{"formula": "NiPtC6N6", "sg": "Fm-3m, No. 225", "xc": "r2SCAN", "maximum atom-resolved spin moment [μ_B]": 1.684}
{"formula": "(11-20)-oriented CrMoTa2N4 surface", "sg": "P-6m2, No. 187", "case": "5.7-Å-thick slab", "xc": "r2SCAN", "remark": "doubtful: the result may have an error that comes from the set-up or the analysis", "maximum atom-resolved spin moment [μ_B]": 2.459}
{"formula": "PtCo4Mn3", "sg": "P-4m2, No. 115", "case": "Co-site Ir (Ir_Co) (site 2 of 3), 1/16 substitution", "xc": "r2SCAN", "remark": "doubtful", "maximum atom-resolved spin moment [μ_B]": 3.964}
{"formula": "KLiCrO4", "sg": "I-4", "case": "Ta substituting for Cr, 1 in 4", "xc": "r²SCAN+rVV10", "remark": "doubtful: the cell's symmetry or starting geometry may have kept it from a lower structure", "maximum atom-resolved spin moment [μ_B]": 0.234}
{"formula": "LN-type SnZnO3", "case": "Zn-site Re (Re_Zn), 1/8 substitution", "xc": "r²SCAN+rVV10", "remark": "doubtful: differences from other cells or methods may come from unequal k-meshes, smearings or other settings", "maximum atom-resolved spin moment [μ_B]": 1.676}
{"formula": "V2Zr4C3N3", "sg": "P3m1, No. 156", "xc": "HSE06", "maximum atom-resolved spin moment [μ_B]": 1.646}
{"formula": "CuF3", "sg": "P6322, No. 182", "case": "neutral F vacancy (V_F), 24 atoms/cell", "xc": "r²SCAN+D3(BJ)-ATM", "maximum atom-resolved spin moment [μ_B]": 1.153}
{"formula": "Sc7NiBr12", "sg": "R-3", "xc": "PBEsol", "remark": "doubtful: the moment doesn't fit the electron count, so bands are partly filled on this k-mesh", "maximum atom-resolved spin moment [μ_B]": 0.388}
{"formula": "(001)-oriented UPO4Cl surface", "sg": "Cmcm, No. 63", "case": "7.0-Å-thick slab", "xc": "HSE06", "maximum atom-resolved spin moment [μ_B]": 1.606}
{"formula": "(100)-oriented UNCl surface", "sg": "P4/nmm, No. 129", "case": "3.8-Å-thick slab", "xc": "PBEsol", "maximum atom-resolved spin moment [μ_B]": 1.504}
{"formula": "(010)-oriented NiMnIn2O6 surface", "sg": "P21/c, No. 14", "case": "8.0-Å-thick slab", "xc": "HSEsol", "maximum atom-resolved spin moment [μ_B]": 2.817}
{"formula": "(11-20)-oriented UKF6 surface", "sg": "R-3, No. 148", "case": "3.8-Å-thick slab", "xc": "LDA+U", "maximum atom-resolved spin moment [μ_B]": 0.838}